| Formula | System | Functional | Remark | Result |
|---|---|---|---|---|
| an As vacancy with added F near the interface of Al2O3 on cation-terminated In0.5Ga0.5As(001) | 2.0 Å into the In0.5Ga0.5As from interface 1, the upper cation-terminated (001) face of In0.5Ga0.5As against Al2O3 | hybrid DFT (HSE06) | one site in one model; includes a wider rearrangement of the stack; not checked against measurements | detachment energy of fluorine as a free atom, with the charge state staying at 0 4.72 eV; detachment energy of fluorine as a free atom, with the charge state staying at -1 3.84 eV; detachment energy of fluorine as a free atom, with the charge state staying at -2 4.84 eV; binding energy (BE) relative to gas-phase atomic F (EF − E_VBM = 0 in In0.5Ga0.5As, positive means bound) 4.38 eV; F binding energy Eb (free-atom reference, positive if bound, EF at In0.5Ga0.5As midgap) 4.27 eV; BE w.r.t. free F atom (positive = bound, EF at In0.5Ga0.5As CB edge) 4.53 eV |
| SiO2 on Si0.75Ge0.25(001) strained to Si | Si dangling bond (backed by two Si and one Ge, a model of the Pb1 centre) with added F near the interface, 1.0 Å into the Si0.75Ge0.25 from interface 1 | DFT (r2SCAN) | one site in one model; the site was built around H, so may be tight; a lower structure may be missing; not checked against measurements | detachment energy of fluorine as a free atom, with the charge state staying at 0 5.52 eV; binding energy (BE) relative to gas-phase atomic F (EF − E_VBM = 0 in Si0.75Ge0.25, positive means bound) 5.52 eV; F binding energy Eb (free-atom reference, positive if bound, EF at Si0.75Ge0.25 midgap) 5.52 eV; BE w.r.t. free F atom (positive = bound, EF at Si0.75Ge0.25 CB edge) 5.51 eV |
| oxygen vacancy with an added fluorine atom near the interface of monoclinic HfO2(001) deposited on amorphous SiO2 | 0.6 Å from interface 1 on the amorphous SiO2 side | DFT (r2SCAN) | one site in one model; includes a wider rearrangement of the stack; its depth differs with its charge; not checked against measurements | detachment energy of fluorine as a free atom, with the charge state staying at -1 5.81 eV; binding energy (positive if bound) relative to a free F atom (Fermi level at the CBM of monoclinic HfO2) 5.65 eV |